First-principles data

Calculations on an O atom (bonded to 2 In and 1 Zn at 1.91 to 2.05 Å) in amorphous indium gallium zinc oxide with an atomic ratio of In:Ga:Zn = 1:1:2 (non-defective cell, melt-quench realization 8) with HSE06 on r2SCAN geometries (remark: such values missed their lab check; a learned potential made the glass) yield a ¹⁷O C_Q of 5.84 MHz.
Calculations on an ordered monolayer of the carboxylic acid C13H10O2 (R-COOH → RCOO* + H*, R = biphenyl-4-yl, H* on a surface anion) on adsorbate-free rutile-type SnO2(110) with optB88-vdW on rev-vdW-DF2 geometries (remark: not checked against measurements; sensitive to the slab's thickness; a small difference, which magnifies errors) yield an energy change per molecule added on taking the packing density from 2.33 to 3.11 per nm² (negative if energy is released) of -2.8 eV.